Simulation summary

According to LAK on r²SCAN geometries, a Ga atom (bonded to 4 O at 1.81 to 1.87 Å) (the lower in coupling of 2 such) in In-Ga-Zn oxide (amorphous, 3:2:1 metal atomic ratio) (quenched sample no. 5, free of defects) (remark: such values missed their lab check; a learned potential made the glass) has a gallium-71 quadrupolar coupling C_Q of 6.8 MHz.

According to DFT-r2SCAN, interstitial B at the Σ5 (210)[001] symmetric tilt grain boundary in CsCl-type NiAl (boron at an areal density of one atom per 0.37 nm² of interface, tensile loading normal to the interface at 0 K, transverse lattice held constant, 88-site bicrystal with a minimum width of 5.7 Å and interfaces 14 Å apart, strain based on the impurity-free bicrystal's length) (remark: not fully relaxed) has a largest void radius r<sub>void</sub> to the nearest atomic center at ε = 21% of 3.1 Å and a maximum lateral displacement between neighbouring atoms at 21% strain of 2.6 Å.

At the r²SCAN on HSE06 geometries level, the (Mg<sub>Ga</sub> + Fe<sub>Ga</sub>) complex in beta-Ga<sub>2</sub>O<sub>3</sub> (charge +1, spin 3/2, on the Ga site with 6 O at a mean 2.00 Å and the Ga site with 6 O at a mean 2.00 Å, about C1 symmetry, nucleus: O with 1 Fe at 1.86 Å and 2 Ga at 1.89 to 1.91 Å, 1.86 Å from the atom with the most spin) (remark: the ground state is unsure; in a test radical the isotropic part was over 25% off the all-electron value) shows an isotropic ¹⁷O HFCC of -7.34 MHz and an anisotropic ¹⁷O hyperfine coupling constant b (A∥ = a + 2b) of -5.20 MHz.

According to DFT-HSE06, interstitial O near the interface of amorphous SiO2 on amorphous InGaZnO4 (5.7 Å into the amorphous InGaZnO4 from interface 1, bonded to 1 In + 1 O + 1 Zn at charge +2, bonded to 2 Ga + 1 In + 1 Zn at charge -2) (remark: one site in one model; shallow levels aren't counted; includes a wider rearrangement of the stack; the defect moves or rebonds away from this site; its depth differs with its charge) has a stable defect charge at E<sub>F</sub> − E<sub>V</sub> = 0, with E<sub>V</sub> that of a-InGaZnO<sub>4</sub> of 2 e and a stable defect charge for the Fermi level at the bottom of the conduction band of amorphous InGaZnO<sub>4</sub> of -2 e.